Relaxed structures from a DFT study of these cases:
- B on C's site with added H near the interface of SiO2 on the polar faces of 4H-SiC
- B on C's site near the interface of SiO2 on the polar faces of 4H-SiC

They can include metastable forms and reference structures, such as a clean host or a free molecule. Learned potentials proposed many of the starting structures, and made any amorphous part.

A periodic cell (BC90H8O63Si120, net moment 1 μB), relaxed in HSE06:
282
Lattice="11.0972 0 0 -0.4268 11.089 0 -0.8096 0.6209 25.9901" pbc="T T T"
C 4.061 4.631 0.509
C 3.169 7.622 0.632
C 7.966 1.043 0.736
C 4.936 1.631 0.652
C 0.971 5.297 0.728
C 6.157 6.86 0.706
C 8.275 9.027 0.707
C 10.853 0.109 0.773
C 1.888 2.378 0.766
C 10.016 3.048 0.797
C 7.034 3.888 0.782
C 9.186 6.065 0.81
C 0.183 8.286 0.81
C 5.307 9.814 0.785
C 2.319 10.557 0.765
Si 3.629 2.895 1.238
Si 2.753 5.849 1.175
Si 5.738 5.127 1.296
Si 4.878 8.082 1.335
Si 1.895 8.815 1.347
Si 7.036 10.323 1.276
Si 1.461 0.658 1.387
Si 6.599 2.173 1.354
Si 0.608 3.575 1.391
Si 8.739 4.317 1.395
Si -0.225 6.581 1.442
Si 7.855 7.318 1.353
Si 9.983 9.496 1.383
Si 4.036 11.04 1.364
Si 9.636 1.361 1.504
C 2.753 5.84 3.124
C 6.598 2.148 3.236
C 3.623 2.895 3.162
C 5.73 5.109 3.195
C 7.878 7.316 3.235
C 4.88 8.067 3.215
C 1.905 8.801 3.232
C 7.037 10.309 3.192
C 4.037 11.031 3.24
C 1.47 0.664 3.263
C 9.606 1.383 3.335
C 0.621 3.605 3.266
C 8.738 4.356 3.264
C -0.22 6.568 3.293
C 10.001 9.518 3.263
Si 5.312 3.385 3.838
Si 2.343 4.123 3.818
Si 4.45 6.337 3.822
Si 6.593 8.569 3.835
Si 6.174 0.425 3.857
Si 3.187 1.175 3.853
Si 0.214 1.891 3.923
Si 8.304 2.631 3.885
Si 10.448 4.84 3.893
Si 7.439 5.591 3.854
Si 1.499 7.068 3.851
Si 9.583 7.801 3.89
Si 3.608 9.3 3.859
Si 0.621 10.022 3.881
Si 8.728 10.747 3.901
C 6.173 0.413 5.745
C 5.317 3.379 5.734
C 2.345 4.125 5.724
C 7.445 5.593 5.746
C 4.456 6.338 5.725
C 1.496 7.068 5.745
C 6.591 8.562 5.734
C 3.608 9.292 5.746
C 3.187 1.169 5.751
C 0.206 1.893 5.796
C 8.307 2.631 5.759
C 10.447 4.846 5.77
C 9.587 7.804 5.771
C 0.624 10.026 5.775
C 8.726 10.751 5.78
Si 1.487 0.665 6.403
Si 9.582 1.393 6.383
Si 6.596 2.138 6.356
Si 3.615 2.892 6.37
Si 0.646 3.625 6.379
Si 8.732 4.358 6.369
Si 5.731 5.106 6.358
Si 2.766 5.839 6.38
Si -0.212 6.575 6.369
Si 7.866 7.325 6.361
Si 4.885 8.062 6.366
Si 1.91 8.792 6.385
Si 10.013 9.529 6.399
Si 7.015 10.276 6.394
Si 4.037 11.012 6.371
C 6.6 2.132 8.222
C 8.738 4.357 8.247
C 5.729 5.108 8.243
C -0.208 6.58 8.244
C 7.863 7.333 8.237
C 4.032 10.999 8.247
C 1.485 0.669 8.294
C 9.58 1.391 8.256
C 3.614 2.891 8.257
C 0.653 3.625 8.259
C 2.763 5.837 8.278
C 4.887 8.058 8.261
C 1.908 8.791 8.275
C 10.013 9.535 8.282
C 7.012 10.281 8.286
Si 10.046 3.105 8.846
Si 6.998 3.854 8.829
Si 9.166 6.117 8.821
Si 7.87 0.924 8.907
Si 4.899 1.633 8.879
Si 1.928 2.399 8.921
Si 4.037 4.6 8.917
Si 1.057 5.344 8.909
Si 6.165 6.829 8.886
Si 3.189 7.562 8.914
Si 0.199 8.299 8.899
Si 8.295 9.05 8.901
Si 5.302 9.781 8.916
Si 2.338 10.516 8.911
Si -0.66 11.268 8.906
C 10.061 3.097 10.709
C 7.008 3.88 10.682
C 9.168 6.133 10.67
C 7.867 0.934 10.821
B 4.871 1.616 10.849
C 1.925 2.409 10.833
C 4.04 4.63 10.829
C 1.054 5.344 10.82
C 6.168 6.833 10.783
C 3.187 7.569 10.821
C 0.183 8.29 10.789
C 8.289 9.056 10.795
C 5.303 9.761 10.823
C 2.296 10.491 10.801
C -0.672 11.28 10.798
Si 8.749 4.375 11.095
Si 1.476 0.672 11.41
Si 5.778 5.106 11.392
Si -0.259 6.565 11.397
Si 7.881 7.308 11.384
Si 1.879 8.786 11.421
Si 10.008 9.546 11.393
Si 7.002 10.288 11.437
Si 9.588 1.436 11.459
Si 6.647 2.236 11.493
Si 0.609 3.63 11.466
Si 2.759 5.856 11.461
Si 4.897 8.052 11.465
Si 3.981 10.943 11.514
Si 3.588 2.967 11.58
C 8.744 4.341 12.819
C 1.477 0.68 13.267
C 5.82 5.085 13.274
C -0.286 6.535 13.296
C 7.9 7.274 13.278
C 1.871 8.793 13.297
C 10.014 9.562 13.261
C 7.014 10.285 13.325
C 9.583 1.457 13.43
C 6.634 2.19 13.416
C 0.565 3.629 13.414
C 2.781 5.861 13.366
C 4.915 8.053 13.408
C 4.007 10.955 13.441
C 3.575 2.94 13.514
Si 10.197 4.8 13.848
Si 7.643 5.443 13.792
Si 9.594 7.819 13.842
Si 8.367 2.891 13.893
Si 4.553 6.3 13.928
Si 1.416 7.074 13.902
Si 0.615 10.047 13.884
Si 8.724 10.777 13.926
Si 6.162 0.428 13.971
Si 3.16 1.143 13.977
Si 0.225 1.874 13.994
Si 5.356 3.426 13.987
Si 6.66 8.529 13.956
Si 2.235 4.209 14.069
Si 3.548 9.205 14.052
C 8.732 4.423 15.138
H 1.255 7.138 15.35
O 9.536 7.946 15.472
O 0.662 10.216 15.529
O 6.063 0.446 15.588
O 2.942 1.029 15.605
O 5.528 3.646 15.613
O 4.781 6.165 15.557
O 6.989 8.562 15.585
O 8.73 10.513 15.556
O 0.42 1.658 15.654
O 1.955 4.504 15.676
O 3.309 8.915 15.664
Si 8.483 9.003 16.122
Si 1.518 0.543 16.224
H 8.716 4.468 16.223
Si 5.173 4.927 16.534
H 10.392 1.78 17.089
Si 2.38 5.138 17.113
O 2.422 6.751 17.116
Si 3.062 8.242 17.13
Si 6.213 0.752 17.151
O 7.446 1.773 17.331
O 3.861 4.571 17.404
O 4.882 1.471 17.746
O 6.248 5.3 17.674
O 8.741 8.944 17.689
O 4.521 8.185 17.809
O 1.209 11.494 17.824
O 6.05 10.408 17.87
O 10.014 1.563 17.95
O 2.071 9.102 18.075
O 1.493 4.585 18.344
Si 8.601 2.163 18.389
O 8.697 3.785 18.513
Si 5.563 9.072 18.648
O 8.934 6.483 18.715
Si 8.378 7.991 18.937
Si 1.468 10.326 18.944
O 6.769 8.078 19.05
Si 4.545 2.221 19.145
O 2.984 2.604 19.282
Si 5.864 5.046 19.267
O 5.47 3.492 19.42
Si 8.683 5.077 19.491
Si 1.878 3.706 19.663
O 0.061 10.025 19.663
O 8.174 1.463 19.784
H 4.814 5.938 19.751
O 4.849 9.558 19.997
O 7.211 5.232 20.145
O 0.525 3.001 20.202
O 2.502 10.67 20.164
O 4.957 1.166 20.286
O 9.04 8.6 20.262
O 9.781 4.851 20.646
Si 4.05 10.771 20.675
Si 10.084 9.691 20.82
O 2.433 4.652 20.884
Si 8.671 1.167 21.284
Si -0.519 3.599 21.298
O 9.243 10.98 21.318
O 9.535 2.464 21.741
O 1.056 6.697 21.763
O -0.244 9.011 22.072
O 7.346 0.938 22.206
Si 1.653 5.246 22.181
O 4.513 10.687 22.224
O 0.409 4.221 22.492
Si 0.196 7.633 22.764
Si 5.623 11.53 23.067
O 9.975 6.788 23.22
O 2.533 5.499 23.514
O 5.228 1.573 23.844
O 1.147 7.92 24.047
O 8.835 4.459 24.123
O 4.114 3.699 24.235
O 9.762 2.03 24.336
O 5.076 5.993 24.32
O 3.935 8.183 24.281
O 6.676 8.247 24.296
O 2.382 10.115 24.345
O 6.167 10.651 24.296
O 0.001 11.247 24.347
O 2.629 1.58 24.377
O 8.711 10.377 24.353
Si 9.593 5.874 24.488
Si 3.68 5.174 24.614
Si 4.08 2.204 24.759
Si 5.318 7.514 24.83
Si 2.44 8.562 24.774
Si 7.315 9.674 24.844
Si 1.5 11.321 24.915
Si 9.634 11.627 24.903
Si 8.801 3.119 25.065
O -0.097 5.667 25.307
O 7.452 2.14 25.351
O 8.555 6.761 25.368
H 0.996 3.007 25.662
H 6.256 4.497 25.678
H -0.648 8.861 25.706
H 4.468 10.445 25.683

A periodic cell (BC90H8O63Si120, charge -1), relaxed in HSE06:
282
Lattice="11.0972 0 0 -0.4268 11.089 0 -0.8096 0.6209 25.9901" pbc="T T T"
C 4.059 4.634 0.51
C 3.167 7.625 0.633
C 7.964 1.047 0.739
C 4.935 1.633 0.654
C 0.969 5.3 0.73
C 6.155 6.863 0.708
C 8.272 9.031 0.708
C 10.851 0.113 0.775
C 1.887 2.381 0.767
C 10.014 3.052 0.798
C 7.032 3.89 0.783
C 9.183 6.068 0.81
C 0.181 8.289 0.81
C 5.305 9.817 0.786
C 2.317 10.561 0.767
Si 3.627 2.897 1.244
Si 2.751 5.852 1.181
Si 5.736 5.129 1.303
Si 4.875 8.086 1.341
Si 7.034 10.326 1.283
Si 1.459 0.662 1.392
Si 6.598 2.176 1.36
Si 0.607 3.579 1.396
Si 8.736 4.32 1.399
Si -0.227 6.584 1.445
Si 7.853 7.321 1.358
Si 1.893 8.819 1.353
Si 9.981 9.499 1.388
Si 4.035 11.043 1.37
Si 9.633 1.365 1.509
C 2.75 5.843 3.124
C 6.595 2.151 3.238
C 3.621 2.898 3.163
C 5.727 5.111 3.196
C 7.875 7.319 3.236
C 4.878 8.071 3.217
C 1.904 8.805 3.233
C 7.035 10.312 3.194
C 4.035 11.035 3.242
C 1.469 0.667 3.264
C 9.604 1.387 3.337
C 0.618 3.608 3.266
C 8.736 4.358 3.265
C -0.222 6.572 3.293
C 9.999 9.521 3.264
Si 5.31 3.387 3.848
Si 2.34 4.127 3.824
Si 4.448 6.34 3.829
Si 6.591 8.572 3.842
Si 6.172 0.428 3.867
Si 3.186 1.178 3.862
Si 0.212 1.895 3.929
Si 8.301 2.633 3.894
Si 10.445 4.843 3.898
Si 7.437 5.594 3.861
Si 1.497 7.072 3.857
Si 9.581 7.804 3.896
Si 3.606 9.304 3.868
Si 0.619 10.026 3.888
Si 8.726 10.75 3.907
C 6.171 0.415 5.748
C 5.314 3.38 5.737
C 2.341 4.128 5.723
C 7.441 5.595 5.745
C 4.454 6.341 5.726
C 1.493 7.073 5.745
C 6.59 8.565 5.736
C 3.186 1.172 5.753
C 0.204 1.897 5.796
C 8.303 2.633 5.762
C 10.443 4.85 5.769
C 9.584 7.807 5.771
C 3.607 9.298 5.75
C 0.622 10.03 5.775
C 8.724 10.754 5.781
Si 1.487 0.669 6.411
Si 9.581 1.396 6.391
Si 6.592 2.138 6.375
Si 3.61 2.896 6.384
Si 0.642 3.63 6.384
Si 8.728 4.36 6.376
Si 5.728 5.107 6.366
Si 2.762 5.843 6.386
Si -0.215 6.578 6.375
Si 7.863 7.327 6.368
Si 4.883 8.065 6.375
Si 1.909 8.797 6.393
Si 10.011 9.532 6.405
Si 7.013 10.279 6.403
Si 4.037 11.019 6.388
C 6.594 2.129 8.232
C 8.733 4.359 8.245
C 5.726 5.108 8.242
C -0.212 6.583 8.244
C 7.861 7.333 8.237
C 1.486 0.672 8.293
C 9.582 1.392 8.256
C 3.606 2.895 8.256
C 0.646 3.631 8.255
C 2.758 5.843 8.276
C 4.887 8.061 8.263
C 1.907 8.797 8.276
C 10.013 9.537 8.283
C 7.014 10.282 8.288
C 4.034 11.008 8.258
Si 6.993 3.85 8.84
Si 9.163 6.115 8.827
Si 7.873 0.925 8.922
Si 4.884 1.651 8.928
Si 1.919 2.407 8.931
Si 10.041 3.109 8.851
Si 4.03 4.602 8.923
Si 1.054 5.347 8.912
Si 6.162 6.826 8.892
Si 3.188 7.566 8.918
Si 0.2 8.302 8.903
Si 8.295 9.049 8.907
Si 5.303 9.786 8.928
Si 2.342 10.524 8.922
Si -0.657 11.27 8.912
C 10.047 3.1 10.707
C 7.005 3.86 10.685
C 9.167 6.125 10.672
C 7.912 0.919 10.827
C 1.882 2.425 10.832
C 4.024 4.637 10.824
C 1.048 5.347 10.818
C 6.168 6.817 10.784
C 3.188 7.573 10.82
C 0.19 8.291 10.789
C 8.297 9.045 10.796
C 5.315 9.751 10.826
C 2.315 10.501 10.805
C -0.653 11.274 10.798
B 4.88 1.648 10.885
Si 8.733 4.361 11.095
Si 1.488 0.68 11.403
Si 9.6 1.424 11.448
Si 5.77 5.078 11.384
Si -0.258 6.563 11.394
Si 7.881 7.298 11.383
Si 1.891 8.798 11.417
Si 10.016 9.545 11.39
Si 7.016 10.284 11.432
Si 6.631 2.166 11.47
Si 3.585 2.92 11.522
Si 0.595 3.625 11.454
Si 2.761 5.852 11.451
Si 4.904 8.048 11.46
Si 4.02 10.971 11.501
C 8.745 4.339 12.82
C 1.484 0.679 13.265
C 5.819 5.076 13.27
C -0.283 6.534 13.294
C 7.902 7.269 13.279
C 1.877 8.793 13.295
C 10.018 9.559 13.26
C 7.021 10.279 13.324
C 9.592 1.453 13.428
C 6.649 2.181 13.422
C 0.562 3.63 13.411
C 2.78 5.86 13.36
C 4.919 8.047 13.406
C 4.017 10.954 13.44
C 3.569 2.938 13.504
Si 10.197 4.797 13.845
Si 7.641 5.434 13.79
Si 9.597 7.815 13.837
Si 8.366 2.883 13.886
Si 4.553 6.292 13.916
Si 1.421 7.072 13.894
Si 6.662 8.525 13.95
Si 0.621 10.047 13.877
Si 8.729 10.777 13.919
Si 6.17 0.429 13.966
Si 3.17 1.147 13.964
Si 0.23 1.874 13.986
Si 5.352 3.408 13.964
Si 3.556 9.209 14.041
Si 2.243 4.198 14.051
C 8.736 4.419 15.136
H 1.259 7.14 15.342
O 9.54 7.943 15.471
O 0.667 10.211 15.526
O 6.072 0.423 15.592
O 2.951 1.024 15.6
O 5.521 3.631 15.601
O 4.776 6.158 15.552
O 6.99 8.559 15.586
O 8.735 10.512 15.554
O 0.424 1.656 15.653
O 1.96 4.503 15.668
O 3.317 8.914 15.66
Si 8.485 9.001 16.111
Si 1.526 0.542 16.209
H 8.723 4.469 16.221
Si 5.172 4.912 16.514
Si 6.212 0.748 17.144
H 10.394 1.76 17.072
Si 2.387 5.134 17.097
O 2.429 6.747 17.121
Si 3.067 8.239 17.117
O 7.438 1.776 17.336
O 3.866 4.565 17.404
O 4.879 1.465 17.743
O 6.25 5.284 17.659
O 8.742 8.944 17.683
O 4.522 8.187 17.81
O 1.214 11.492 17.816
O 10.013 1.557 17.937
O 6.053 10.414 17.887
O 2.075 9.096 18.073
O 1.499 4.586 18.337
Si 8.603 2.159 18.38
O 8.705 3.781 18.516
Si 5.564 9.071 18.648
O 8.937 6.482 18.715
Si 8.38 7.992 18.928
Si 1.473 10.325 18.931
Si 4.545 2.218 19.139
O 6.771 8.077 19.052
Si 5.86 5.04 19.247
O 2.983 2.6 19.287
O 5.467 3.488 19.421
Si 8.68 5.075 19.487
Si 1.879 3.708 19.653
H 4.814 5.936 19.732
O 0.067 10.026 19.661
O 8.182 1.462 19.78
O 4.853 9.55 20.005
O 7.205 5.229 20.133
O 0.523 3.008 20.196
O 2.505 10.667 20.157
O 4.959 1.163 20.282
O 9.044 8.599 20.255
O 9.771 4.852 20.651
Si 4.052 10.769 20.669
Si 10.088 9.69 20.813
O 2.432 4.651 20.882
Si 8.674 1.165 21.28
Si -0.521 3.601 21.294
O 9.245 10.976 21.316
O 9.54 2.461 21.741
O 1.055 6.695 21.764
O -0.244 9.009 22.069
O 7.347 0.939 22.203
Si 1.653 5.244 22.178
O 4.511 10.691 22.222
O 0.408 4.221 22.489
Si 0.196 7.633 22.764
Si 5.623 11.534 23.064
O 9.974 6.789 23.221
O 2.532 5.496 23.513
O 5.227 1.576 23.841
O 1.148 7.921 24.045
O 8.835 4.46 24.123
O 4.115 3.701 24.237
O 9.759 2.033 24.337
O 5.071 5.997 24.32
O 3.932 8.187 24.282
O 6.671 8.252 24.298
O 2.376 10.117 24.346
O 6.167 10.655 24.292
O -0.001 11.253 24.348
O 2.631 1.581 24.377
O 8.71 10.381 24.354
Si 9.592 5.876 24.491
Si 3.678 5.175 24.618
Si 4.081 2.206 24.763
Si 5.314 7.518 24.835
Si 2.438 8.565 24.778
Si 7.312 9.678 24.848
Si 1.499 11.324 24.919
Si 9.632 11.63 24.907
Si 8.799 3.122 25.069
O -0.098 5.672 25.308
O 7.449 2.144 25.352
O 8.551 6.762 25.367
H 0.994 3.01 25.664
H 6.253 4.499 25.68
H -0.65 8.866 25.707
H 4.467 10.449 25.685

A periodic cell (BC90H8O63Si120, charge +2, net moment 1 μB), relaxed in HSE06:
282
Lattice="11.0972 0 0 -0.4268 11.089 0 -0.8096 0.6209 25.9901" pbc="T T T"
C 4.05 4.635 0.505
C 4.932 1.634 0.648
C 3.174 7.625 0.623
C 7.965 1.04 0.726
C 0.939 5.273 0.697
C 6.175 6.855 0.7
C 8.286 9.029 0.699
C 10.858 0.109 0.763
C 1.888 2.38 0.758
C 10.011 3.033 0.782
C 7.027 3.883 0.771
C 9.205 6.026 0.76
C 0.194 8.293 0.8
C 5.311 9.814 0.777
C 2.324 10.562 0.756
Si 3.628 2.895 1.236
Si 2.765 5.872 1.184
Si 6.593 2.167 1.348
Si 5.736 5.128 1.296
Si 4.886 8.089 1.333
Si 1.91 8.831 1.346
Si 7.035 10.326 1.27
Si 1.463 0.658 1.381
Si 0.593 3.552 1.393
Si 8.735 4.286 1.388
Si 7.853 7.352 1.364
Si 9.986 9.509 1.382
Si 4.038 11.044 1.359
Si 9.633 1.349 1.498
Si -0.207 6.628 1.465
C 2.748 5.845 3.119
C 6.6 2.149 3.23
C 3.622 2.898 3.157
C 5.73 5.11 3.19
C 7.888 7.314 3.23
C 4.884 8.068 3.211
C 1.909 8.806 3.228
C 7.041 10.308 3.185
C 4.04 11.033 3.235
C 1.472 0.667 3.257
C 9.608 1.384 3.328
C 0.618 3.608 3.259
C 8.739 4.357 3.252
C -0.221 6.572 3.289
C 10.006 9.521 3.259
Si 3.189 1.177 3.848
Si 5.313 3.385 3.834
Si 2.343 4.124 3.813
Si 4.454 6.34 3.822
Si 6.593 8.574 3.834
Si 6.176 0.426 3.852
Si 0.215 1.891 3.92
Si 8.305 2.629 3.88
Si 10.445 4.838 3.89
Si 7.439 5.589 3.852
Si 1.508 7.08 3.856
Si 9.584 7.814 3.898
Si 3.612 9.305 3.858
Si 0.625 10.029 3.881
Si 8.729 10.75 3.899
C 6.177 0.414 5.739
C 3.188 1.171 5.746
C 5.318 3.381 5.729
C 2.342 4.13 5.716
C 7.446 5.595 5.741
C 4.456 6.341 5.723
C 1.496 7.073 5.745
C 6.595 8.563 5.73
C 3.61 9.295 5.744
C 0.207 1.897 5.792
C 8.311 2.634 5.753
C 10.446 4.85 5.765
C 9.588 7.807 5.771
C 0.626 10.03 5.773
C 8.729 10.753 5.777
Si 6.601 2.139 6.344
Si 1.489 0.669 6.399
Si 9.585 1.395 6.379
Si 3.611 2.897 6.357
Si 0.645 3.629 6.375
Si 8.732 4.36 6.367
Si 5.732 5.107 6.354
Si 2.766 5.842 6.377
Si -0.212 6.578 6.37
Si 7.867 7.326 6.36
Si 4.888 8.064 6.365
Si 1.913 8.799 6.386
Si 10.016 9.533 6.399
Si 7.019 10.278 6.39
Si 4.04 11.017 6.36
C 6.607 2.133 8.213
C 3.606 2.898 8.243
C 8.737 4.358 8.247
C 5.73 5.11 8.242
C -0.207 6.583 8.245
C 7.865 7.334 8.235
C 4.036 11.004 8.243
C 1.487 0.672 8.292
C 9.583 1.392 8.253
C 0.651 3.629 8.255
C 2.763 5.841 8.277
C 4.89 8.063 8.262
C 1.912 8.798 8.278
C 10.015 9.537 8.281
C 7.017 10.281 8.285
Si 4.898 1.653 8.837
Si 10.046 3.105 8.843
Si 6.997 3.854 8.822
Si 9.167 6.117 8.821
Si 7.877 0.922 8.901
Si 1.922 2.404 8.915
Si 4.036 4.602 8.908
Si 1.056 5.347 8.909
Si 6.167 6.832 8.885
Si 3.193 7.565 8.913
Si 0.202 8.303 8.899
Si 8.299 9.047 8.901
Si 5.309 9.788 8.909
Si 2.343 10.526 8.904
Si -0.659 11.267 8.904
C 10.056 3.092 10.707
C 6.98 3.849 10.683
C 9.164 6.124 10.669
C 7.884 0.919 10.821
B 4.861 1.663 10.807
C 1.903 2.411 10.829
C 4.038 4.612 10.824
C 1.051 5.344 10.819
C 6.167 6.83 10.783
C 3.195 7.568 10.822
C 0.193 8.297 10.788
C 8.295 9.046 10.795
C 5.313 9.784 10.823
C 2.325 10.524 10.801
C -0.667 11.273 10.797
Si 8.748 4.364 11.096
Si 1.468 0.677 11.419
Si 5.769 5.097 11.403
Si -0.26 6.566 11.401
Si 7.883 7.301 11.392
Si 1.888 8.786 11.431
Si 10.012 9.542 11.399
Si 9.605 1.43 11.468
Si 6.714 2.198 11.528
Si 0.593 3.636 11.472
Si 2.749 5.852 11.471
Si 4.897 8.046 11.48
Si 7.024 10.276 11.451
Si 3.53 2.965 11.601
Si 3.995 10.902 11.566
C 8.733 4.333 12.819
C 1.476 0.68 13.269
C 5.815 5.08 13.275
C -0.289 6.534 13.297
C 7.899 7.268 13.281
C 1.875 8.796 13.299
C 10.014 9.559 13.264
C 7.018 10.279 13.332
C 9.582 1.452 13.434
C 6.628 2.177 13.421
C 0.557 3.629 13.414
C 2.778 5.86 13.369
C 4.916 8.053 13.413
C 4.013 10.962 13.447
C 3.565 2.937 13.518
Si 7.637 5.44 13.799
Si 8.372 2.89 13.905
Si 10.191 4.802 13.851
Si 4.551 6.296 13.939
Si 1.412 7.074 13.909
Si 9.592 7.817 13.852
Si 0.612 10.047 13.894
Si 8.729 10.771 13.939
Si 6.173 0.417 13.995
Si 3.15 1.144 13.992
Si 0.224 1.874 14.006
Si 5.349 3.425 13.994
Si 6.665 8.522 13.969
Si 2.221 4.213 14.084
Si 3.545 9.193 14.071
C 8.728 4.423 15.14
H 1.253 7.146 15.355
O 9.536 7.944 15.477
O 0.659 10.217 15.532
O 6.058 0.437 15.6
O 2.942 1.02 15.612
O 5.525 3.642 15.611
O 4.785 6.16 15.559
O 6.991 8.559 15.592
O 8.732 10.509 15.562
O 0.426 1.661 15.656
O 1.937 4.508 15.68
O 3.306 8.914 15.67
Si 8.485 9 16.138
Si 1.515 0.541 16.239
H 8.714 4.464 16.224
Si 5.169 4.92 16.545
H 10.404 1.803 17.119
Si 2.37 5.137 17.124
O 2.418 6.749 17.111
Si 3.059 8.239 17.145
Si 6.216 0.747 17.169
O 7.453 1.768 17.323
O 3.85 4.56 17.396
O 6.243 5.292 17.679
O 8.742 8.944 17.701
O 4.886 1.47 17.754
O 4.52 8.183 17.811
O 1.206 11.496 17.832
O 6.053 10.401 17.878
O 10.015 1.56 17.966
O 2.064 9.104 18.076
Si 8.598 2.164 18.393
O 1.487 4.582 18.353
O 8.696 3.787 18.506
O 8.934 6.483 18.714
Si 5.562 9.066 18.658
Si 8.376 7.987 18.948
Si 1.461 10.324 18.953
O 6.767 8.072 19.056
Si 4.543 2.218 19.155
O 2.98 2.598 19.282
Si 5.862 5.043 19.278
O 5.463 3.491 19.43
Si 8.682 5.076 19.488
Si 1.876 3.696 19.668
O 0.049 10.026 19.659
O 8.159 1.469 19.785
H 4.813 5.939 19.756
O 4.842 9.552 20.003
O 7.213 5.229 20.149
O 0.525 2.994 20.215
O 2.493 10.664 20.173
O 4.952 1.16 20.294
O 9.034 8.596 20.276
O 9.78 4.851 20.644
Si 4.041 10.766 20.676
Si 10.074 9.699 20.817
O 2.431 4.642 20.892
Si 8.662 1.171 21.282
Si -0.527 3.598 21.297
O 9.234 10.984 21.321
O 9.523 2.469 21.748
O 1.062 6.703 21.758
O -0.245 9.027 22.074
O 7.343 0.938 22.215
Si 1.645 5.245 22.174
O 4.501 10.681 22.23
O 0.39 4.236 22.501
Si 0.204 7.649 22.743
Si 5.617 11.522 23.058
O 9.974 6.797 23.199
O 2.514 5.498 23.523
O 5.231 1.559 23.859
O 1.145 7.926 24.043
O 8.82 4.455 24.119
O 4.121 3.701 24.236
O 9.766 2.028 24.328
O 5.076 5.99 24.32
O 3.946 8.187 24.28
O 6.706 8.222 24.306
O 2.395 10.121 24.343
O 8.717 10.37 24.349
O 6.159 10.629 24.287
O 0.005 11.237 24.341
O 2.622 1.591 24.375
Si 9.589 5.86 24.43
Si 3.676 5.174 24.599
Si 4.079 2.203 24.749
Si 5.326 7.511 24.816
Si 2.446 8.566 24.754
Si 7.319 9.671 24.827
Si 1.505 11.324 24.9
Si 9.639 11.621 24.886
Si 8.792 3.102 25.049
O 7.447 2.129 25.344
O -0.122 5.734 25.315
O 8.592 6.762 25.381
H 0.995 3.007 25.654
H 6.247 4.491 25.667
H -0.638 8.86 25.696
H 4.472 10.446 25.675
